First-principles data

According to DFT (PBE), the (11-20) surface of MnCo (P-6m2) (7.3 Å film) (remark: doubtful) has a density of states within about 0.2 eV of the Fermi level of 1.986 states/eV per atom.
According to DFT (PBE), magnesium germanium nitride (No. 160) (remark: doubtful: the gap is so narrow that the bands may be inverted) has a hole mass (harmonic mean over directions) of 0.375 m_e.